Relaxed structures from a DFT study of interstitial C in HfZrO4 (P-1)

They can include metastable forms and reference structures, such as a clean host or a free molecule. Learned potentials proposed many of the starting structures, and made any amorphous part.

A periodic cell (CHf12O48Zr12, charge -2), relaxed in HSE06 with forces of up to 0.19 eV/Å left:
73
Lattice="-6.0065 5.1987 -5.2178 -6.0416 -5.2094 -5.2139 -3.3502 0.0228 10.493" pbc="T T T"
O -8.538 -0.918 -7.036
Zr -10.299 0.198 -6.748
Hf -7.353 -2.415 -6.297
Hf -7.384 2.81 -6.327
O -9.103 1.768 -6.043
C -10.95 -1.284 -5.323
O -6.25 -3.981 -5.132
O -6.275 1.252 -5.102
O -11.525 1.408 -5.1
O -10.018 -0.448 -4.717
O -8.131 3.48 -4.458
O -7.94 -1.879 -4.324
Hf -9.838 2.321 -4.153
Hf -9.825 -2.765 -4.093
Zr -12.013 -0.233 -3.702
Zr -6.921 -0.222 -3.669
O -8.525 0.989 -3.301
O -5.381 3.872 -2.819
O -5.339 -1.338 -2.724
O -10.483 -1.414 -2.559
O -5.868 -3.843 -2.523
O -10.924 1.323 -2.468
O -5.787 1.355 -2.466
O -12.821 -0.918 -1.784
O -7.67 -0.863 -1.79
O -2.54 -0.873 -1.831
O -7.69 4.293 -1.83
Zr -14.497 0.206 -1.505
Zr -9.369 0.23 -1.474
Zr -4.247 0.243 -1.488
Hf -6.482 -2.385 -1.089
Hf -6.449 2.863 -0.996
O -8.238 -3.456 -0.803
O -3.006 1.698 -0.773
O -8.188 1.689 -0.714
O -4.911 -1.258 -0.117
O -10.053 -1.257 -0.033
O -5.372 1.223 0.152
O -10.534 1.271 0.151
O -12.381 -1.72 0.847
O -7.261 -1.683 0.804
O -7.333 3.523 0.825
Hf -8.941 -2.815 1.119
Hf -8.946 2.378 1.12
Zr -6.024 -0.224 1.529
Zr -0.939 -0.239 1.493
Zr -11.176 -0.229 1.575
O -7.77 -4.305 1.836
O -2.661 0.828 1.808
O -12.877 0.891 1.827
O -7.748 0.894 1.865
O -4.483 -1.381 2.488
O -9.576 -1.348 2.543
O -9.615 3.863 2.513
O -10.083 -3.853 2.768
O -10.072 1.34 2.777
O -4.951 1.322 2.766
O -6.776 -0.887 3.444
Zr -8.481 0.226 3.743
Zr -3.353 0.214 3.704
Hf -5.595 -2.391 4.15
Hf -5.571 2.814 4.184
O -7.312 -3.477 4.446
O -7.301 1.716 4.473
O -9.113 -1.257 5.14
O -4.054 -1.266 5.109
O -9.151 3.922 5.104
O -4.484 1.279 5.379
O -6.35 -1.718 6.052
Hf -8.074 -2.815 6.35
Hf -8.069 2.403 6.359
Zr -5.168 -0.209 6.768
O -6.856 0.912 7.079

A periodic cell (CHf12O48Zr12, charge -1, net moment 1 μB), relaxed in DD-RSH-CAM:
73
Lattice="-6.0065 5.1987 -5.2178 -6.0416 -5.2094 -5.2139 -3.3502 0.0228 10.493" pbc="T T T"
O -8.583 -0.844 -7.064
Zr -10.28 0.206 -6.714
Hf -7.401 -2.391 -6.352
Hf -7.36 2.806 -6.298
O -9.048 1.67 -5.925
O -10.957 -1.255 -5.328
O -6.396 -3.873 -5.16
O -11.388 1.276 -5.062
O -6.245 1.276 -5.082
O -8.158 -1.683 -4.457
O -8.101 3.523 -4.431
Hf -9.826 -2.819 -4.12
Hf -9.803 2.392 -4.115
Zr -12.073 -0.214 -3.664
Zr -6.951 -0.207 -3.694
O -8.626 0.92 -3.345
O -5.41 -1.35 -2.737
O -10.504 -1.341 -2.724
O -5.386 3.766 -2.696
O -5.819 1.303 -2.462
O -10.945 1.356 -2.467
O -5.842 -3.863 -2.447
O -7.702 -0.904 -1.813
O -2.559 -0.932 -1.846
O -7.647 4.311 -1.816
O -12.775 -0.854 -1.722
Zr -9.392 0.229 -1.486
Zr -4.246 0.202 -1.525
Zr -14.476 0.259 -1.41
Hf -6.497 -2.383 -1.07
Hf -6.474 2.804 -1.071
O -8.188 -3.492 -0.755
O -8.188 1.712 -0.754
O -3.087 1.737 -0.82
O -10.039 -1.262 -0.105
O -4.928 -1.267 -0.116
O -10.518 1.295 0.139
O -5.36 1.281 0.139
O -7.241 -1.717 0.816
O -7.212 3.487 0.828
O -12.201 -1.984 0.888
Hf -8.96 -2.828 1.132
Hf -8.944 2.398 1.123
C -13.281 0.403 1.303
Zr -11.213 -0.216 1.522
Zr -6.05 -0.205 1.526
Zr -0.825 -0.193 1.515
O -7.743 0.899 1.824
O -2.576 0.913 1.825
O -7.775 -4.335 1.862
O -12.633 1.385 2.055
O -9.601 -1.373 2.537
O -4.468 -1.327 2.5
O -9.597 3.866 2.53
O -4.897 1.349 2.744
O -10.079 -3.871 2.762
O -10.008 1.357 2.786
O -6.761 -0.823 3.391
Zr -8.492 0.236 3.722
Zr -3.321 0.225 3.704
Hf -5.594 -2.331 4.134
Hf -5.567 2.793 4.167
O -7.39 -3.296 4.328
O -7.312 1.738 4.437
O -4.007 -1.27 5.116
O -9.211 -1.217 5.128
O -9.148 3.945 5.145
O -4.438 1.24 5.345
O -6.377 -1.61 5.95
Hf -8.125 -2.734 6.264
Hf -8.001 2.386 6.362
Zr -5.144 -0.22 6.769
O -6.885 0.846 7.087

A periodic cell (CHf12O48Zr12, charge -2), relaxed in DD-RSH-CAM with forces of up to 0.18 eV/Å left:
73
Lattice="-6.0065 5.1987 -5.2178 -6.0416 -5.2094 -5.2139 -3.3502 0.0228 10.493" pbc="T T T"
O -8.549 -0.934 -7.055
Zr -10.289 0.203 -6.746
Hf -7.357 -2.417 -6.299
Hf -7.386 2.813 -6.329
O -9.088 1.754 -6.02
C -10.957 -1.282 -5.326
O -6.239 -3.978 -5.122
O -6.263 1.252 -5.092
O -11.516 1.423 -5.09
O -10.037 -0.451 -4.723
O -8.14 3.502 -4.476
O -7.954 -1.861 -4.349
Hf -9.834 2.326 -4.151
Hf -9.821 -2.771 -4.088
Zr -12.018 -0.23 -3.703
Zr -6.927 -0.225 -3.672
O -8.527 0.99 -3.297
O -5.391 3.874 -2.829
O -5.357 -1.334 -2.734
O -10.5 -1.415 -2.566
O -5.849 -3.842 -2.514
O -10.91 1.321 -2.461
O -5.775 1.351 -2.46
O -2.557 -0.894 -1.855
O -12.838 -0.939 -1.807
O -7.689 -0.887 -1.817
O -7.7 4.275 -1.848
Zr -14.491 0.207 -1.504
Zr -9.365 0.227 -1.476
Zr -4.243 0.244 -1.488
Hf -6.483 -2.385 -1.087
Hf -6.456 2.861 -0.996
O -8.225 -3.476 -0.778
O -2.995 1.675 -0.751
O -8.176 1.664 -0.695
O -4.924 -1.256 -0.127
O -10.065 -1.259 -0.042
O -5.357 1.221 0.163
O -10.521 1.273 0.158
O -12.394 -1.697 0.824
O -7.274 -1.662 0.782
O -7.35 3.543 0.803
Hf -8.938 -2.814 1.122
Hf -8.941 2.377 1.121
Zr -6.029 -0.225 1.529
Zr -0.939 -0.24 1.494
Zr -11.18 -0.228 1.573
O -2.639 0.849 1.837
O -12.859 0.914 1.849
O -7.757 -4.283 1.859
O -7.732 0.915 1.888
O -4.498 -1.377 2.48
O -9.592 -1.345 2.533
O -9.63 3.866 2.504
O -10.067 -3.858 2.777
O -10.056 1.337 2.785
O -4.935 1.314 2.778
O -6.793 -0.909 3.419
Zr -8.476 0.226 3.744
Zr -3.344 0.214 3.709
Hf -5.599 -2.39 4.148
Hf -5.575 2.814 4.182
O -7.297 -3.498 4.469
O -7.287 1.693 4.497
O -9.124 -1.261 5.127
O -4.066 -1.268 5.1
O -9.161 3.92 5.095
O -4.473 1.282 5.39
O -6.363 -1.695 6.028
Hf -8.069 -2.814 6.35
Hf -8.064 2.402 6.36
Zr -5.173 -0.209 6.767
O -6.839 0.935 7.103

A periodic cell (CHf12O48Zr12, charge -1, net moment 1 μB), relaxed in HSE06 with forces of up to 0.36 eV/Å left:
73
Lattice="-6.0065 5.1987 -5.2178 -6.0416 -5.2094 -5.2139 -3.3502 0.0228 10.493" pbc="T T T"
O -8.571 -0.903 -7.003
Zr -10.338 0.188 -6.711
Hf -7.369 -2.39 -6.288
Hf -7.356 2.806 -6.3
O -9.073 1.692 -6.004
O -10.797 -1.329 -5.246
O -6.253 -3.954 -5.092
O -11.379 1.282 -5.073
O -6.243 1.27 -5.085
O -8.111 3.517 -4.481
O -8.06 -1.756 -4.355
Hf -9.797 -2.822 -4.053
Hf -9.806 2.393 -4.12
Zr -12.077 -0.241 -3.72
Zr -6.906 -0.204 -3.668
O -8.605 0.921 -3.365
O -10.455 -1.324 -2.671
O -5.322 -1.312 -2.723
O -5.303 3.851 -2.737
O -5.791 -3.77 -2.509
O -5.759 1.348 -2.466
O -10.933 1.355 -2.459
O -7.889 3.825 -1.967
O -2.517 -0.901 -1.831
O -12.764 -0.842 -1.762
O -7.61 -0.813 -1.77
Zr -14.487 0.224 -1.472
Zr -9.367 0.239 -1.473
Zr -4.207 0.208 -1.503
C -7.214 4.826 -1.224
Hf -6.502 -2.364 -1.061
Hf -6.375 2.757 -0.97
O -8.346 -3.201 -0.814
O -3.01 1.701 -0.753
O -8.132 1.633 -0.657
O -4.904 -1.27 -0.103
O -10.058 -1.217 -0.04
O -5.308 1.244 0.168
O -10.512 1.293 0.169
O -12.346 -1.716 0.855
O -7.187 -1.735 0.88
O -7.119 3.322 0.968
Hf -8.944 -2.772 1.132
Hf -8.918 2.355 1.163
Zr -0.871 -0.204 1.526
Zr -11.186 -0.202 1.598
Zr -6.012 -0.212 1.581
O -7.786 -4.346 1.791
O -7.756 0.835 1.889
O -2.58 0.834 1.857
O -12.89 0.886 1.869
O -4.486 -1.34 2.519
O -9.597 -1.328 2.563
O -9.553 3.863 2.553
O -10.061 -3.843 2.797
O -10.054 1.35 2.789
O -4.912 1.392 2.757
O -6.749 -0.855 3.497
Zr -8.461 0.23 3.771
Zr -3.293 0.237 3.773
Hf -5.565 -2.373 4.173
Hf -5.544 2.845 4.166
O -7.306 -3.446 4.449
O -7.28 1.76 4.46
O -9.136 -1.256 5.166
O -3.974 -1.274 5.164
O -9.11 3.946 5.155
O -4.475 1.283 5.394
O -6.305 -1.713 6.073
Hf -8.034 -2.779 6.363
Hf -8.01 2.401 6.364
Zr -5.11 -0.206 6.785
O -6.819 0.905 7.085

A periodic cell (CHf12O48Zr12, charge -1, net moment 1 μB), relaxed in DD-RSH-CAM with forces of up to 0.12 eV/Å left:
73
Lattice="-6.0065 5.1987 -5.2178 -6.0416 -5.2094 -5.2139 -3.3502 0.0228 10.493" pbc="T T T"
O -8.581 -0.918 -7.023
Zr -10.33 0.189 -6.709
Hf -7.372 -2.391 -6.287
Hf -7.356 2.805 -6.303
O -9.06 1.675 -5.983
O -10.805 -1.338 -5.253
O -6.243 -3.957 -5.079
O -11.367 1.274 -5.064
O -6.229 1.269 -5.075
O -8.117 3.526 -4.493
O -8.07 -1.74 -4.372
Hf -9.798 -2.819 -4.056
Hf -9.805 2.39 -4.116
Zr -12.081 -0.251 -3.723
Zr -6.909 -0.205 -3.67
O -8.596 0.93 -3.347
O -10.467 -1.318 -2.677
O -5.335 -1.304 -2.732
O -5.314 3.862 -2.749
O -5.772 -3.77 -2.499
O -5.745 1.348 -2.458
O -10.917 1.355 -2.449
O -7.883 3.836 -1.974
O -12.776 -0.855 -1.777
O -2.53 -0.919 -1.85
O -7.62 -0.824 -1.786
Zr -14.482 0.226 -1.47
Zr -9.363 0.237 -1.472
Zr -4.204 0.207 -1.502
C -7.232 4.815 -1.222
Hf -6.504 -2.365 -1.063
Hf -6.384 2.757 -0.97
O -8.339 -3.208 -0.802
O -8.132 1.629 -0.65
O -3 1.684 -0.737
O -4.912 -1.275 -0.111
O -10.07 -1.22 -0.048
O -5.3 1.243 0.167
O -10.502 1.295 0.177
O -12.359 -1.695 0.837
O -7.194 -1.718 0.862
O -7.12 3.319 0.965
Hf -8.94 -2.773 1.129
Hf -8.915 2.355 1.164
Zr -0.879 -0.208 1.523
Zr -11.187 -0.202 1.594
Zr -6.016 -0.212 1.577
O -7.773 -4.333 1.808
O -7.748 0.844 1.903
O -2.574 0.846 1.871
O -12.871 0.907 1.893
O -4.499 -1.335 2.512
O -9.567 3.868 2.543
O -9.611 -1.327 2.553
O -10.045 -3.846 2.807
O -10.038 1.348 2.796
O -4.903 1.394 2.759
O -6.764 -0.873 3.474
Zr -8.458 0.229 3.771
Zr -3.295 0.24 3.776
Hf -5.568 -2.372 4.174
Hf -5.548 2.846 4.164
O -7.294 -3.465 4.471
O -7.269 1.741 4.48
O -9.123 3.945 5.144
O -9.146 -1.258 5.156
O -3.989 -1.273 5.156
O -4.467 1.283 5.403
O -6.319 -1.691 6.054
Hf -8.034 -2.779 6.367
Hf -8.007 2.404 6.368
Zr -5.115 -0.207 6.783
O -6.804 0.924 7.109
